First-principles data

Calculations on a gallium dangling bond back-bonded to three nitrogen atoms near the interface of SiO₂ with the (11̄00) surface of GaN (within GaN, 0.6 Å from interface no. 1) with TASK (remark: one site in one model; shallow levels aren't counted) yield a stable defect charge at E_F − E_V = 0, with E_V that of GaN of 1 e and a stable charge state at the CBM of GaN of 0.00 e.